compound  space group  method  magnetic moment [Bohr magnetons per atom]
Ca₂Ga₃  Cmcm  r2SCAN  0.00
scandium orthotantalate (ScTaO₄)  Cmmm  r2SCAN  0.00